Simulation summary

HSE gives Co on the Zn site (CoZn) in zinc-blende ZnS (1 in 27) a net spin magnetization integrated over the cell of 3 μB and a maximum local spin moment of 2.520 μB.

r²SCAN gives the (100) facet of Ga2Au3Y (C2/m, No. 12) (15.2 Å film) a work function φ of 4.51 eV.

GGA-PBEsol predicts that Cu3SeSCl2 (C2) has a heat of formation of -0.20 eV atom⁻¹.

GAM predicts that a neutral Ni vacancy (8-fold site) in Sc2Ni3Sn2 (R3m) (28-atom cell, from the pure elements) (remark: doubtful: it includes the strain energy of another functional's geometry) has a defect formation enthalpy ΔH_f of 1.43 eV.

GW (G₀W₀@r²SCAN) predicts that VMgO3 (Cmcm, No. 63) has a calculated E_LUMO − E_HOMO of 3.710 eV.

v2-sregTM predicts that the (10-11) facet of Co2Sb3 (R-3c, No. 167) (7.9 Å film) has a density of states within about 0.2 eV of the Fermi energy of 0.907 states/eV per atom.

optB86b-vdW predicts that neutral Pb on the Sn site (PbSn) (next to 6 S) in SnPb3S3Se (Cm, No. 8) (48-atom cell, from the pure elements) (remark: doubtful: it includes the strain energy of another functional's geometry) has a defect formation enthalpy ΔH_f of -0.17 eV.

HISS gives a neutral Pt vacancy defect (VPt) in Al3CuNiPt (P3m1, No. 156) (36-atom cell) a density of states within about 0.4 eV of the Fermi energy of 0.190 states/eV per atom.

DFT-LDA gives CaGaBSnO6 (R3, No. 146) a G_H of 51.18 GPa, an E_VRH of 133.4 GPa, a maximum zone-centre phonon frequency ω_max of the modelled cell of 1130 cm-1, a Voigt-Reuss-Hill Poisson ratio ν_VRH of 0.304, an isotropic aggregate V_P of 6.168 km/s and a transverse sound velocity v_t of the polycrystalline aggregate of 3.274 km/s.

GGA-PBEsol gives Al2In3P5 (C2/m, No. 12) a density of states within about 0.4 eV of the Fermi energy of 0.427 states/eV per atom.

r²SCAN gives Ge on the As site (GeAs) in Ru2BaAsP (I4mm, No. 107) (1 in 5) a density of states within about 0.4 eV of the Fermi energy of 0.363 states/eV per atom.

HSE predicts that the (100) facet of high-pressure UO3 (13.0 Å film) has an ionization potential (IP) of 7.90 eV.

r²SCAN+rVV10 gives the (110) facet of rock-salt PbPo (13.9 Å film) an E_vac − E_CBM of 4.09 eV.

PET-OMAD-S+D3(BJ) (machine-learned potential) predicts that the (11-20) facet of Zn3MgTe4 (P3m1, No. 156) (10.8 Å film) has an E_surf of 0.52 J/m².

HSE gives the (110) surface of Sr2Ag (C2/m) (12.0 Å film) (remark: doubtful: it includes the strain energy of another functional's geometry) an E_surf of 0.52 J/m².

r²SCAN predicts that Zn5AuPdY (C2/m, No. 12) (remark: doubtful: it includes the strain energy of another functional's geometry) has an enthalpy of mixing ΔH_mix from the Immm end members YAu2Zn5 and YPd2Zn5 of 5.717 meV atom⁻¹.

PET-OMat-S (machine-learned potential) gives GaCdCuS3 (Cm, No. 8) (remark: without LO-TO splitting) a highest Γ-point phonon frequency of 350 cm-1.

GGA-PBEsol gives Ga on the Te site (GaTe) in TeO3 (R-3c, No. 167) (1 in 8) a net spin magnetization integrated over the cell of 3 μB and a maximum local spin moment of 0.346 μB.

rev-vdW-DF2 predicts that an ultrathin sheet of PtSSe (P-3m1, No. 164) (1 layer) (remark: doubtful) has an ionization potential (IP) of 5.83 eV.

GGA-PBEsol predicts that Ti on the Mo site (TiMo) (site 3 of 4) in Mo13Nb3 (Pm-3m, No. 221) (1 in 26) has a density of states within about 0.4 eV of the Fermi energy of 0.550 states/eV per atom.

HSE gives Te substituting for I in Na2ScO6I (R-3) (1 in 4) (remark: doubtful: it includes the strain energy of another functional's geometry) an energy of substitution of -0.69 eV.

r²SCAN+SOC gives the (110) surface of HfPd4Zn5 (P4/mmm) (8.7 Å film) a density of states within about 0.2 eV of the Fermi energy of 0.488 states/eV per atom.

GGA-PBEsol gives Sn3FeCa (I4mm, No. 107) a cell volume per atom of 23.5 A^3/atom.

PBEsol+SOC gives ZrCr3Mo3P4 (P-6m2) a density of states within about 0.4 eV of the Fermi energy of 0.898 states/eV per atom, a maximum local spin moment of 0.487 μB and a largest magnitude of the atomic orbital moment μ_L of 0.002 μB.